TlCeS2Cl [P21/m] / r2SCAN+rVV10 shifted to the HSE06 gap / n at 589 nm along the indicatrix axis 3° from the crystallographic c axis: 2.73 / refractive index at 589 nm nearly parallel to a*: 3.06 / refractive index along the b axis at 589 nm: 3.26
C10H12Br2CuN4O2 [P-1] / r2SCAN+rVV10 / spacing between the uppermost valence band and the next one of like spin: 0.25 eV
ZrIrAl [Amm2] / r2SCAN meta-GGA / ε″ (interband, 0.5 eV): 80 / ε″ (interband, 0.75 eV): 64 / ε″ (interband, 1 eV): 44 / ε″ (interband, 1.25 eV): 34 / ε″ (interband, 1.5 eV): 32 / ε″ (interband, 2 eV): 22
C₃H₈MgN₂O₆ [#19] / HSE06 hybrid DFT / theoretical bandgap energy: 6.82 eV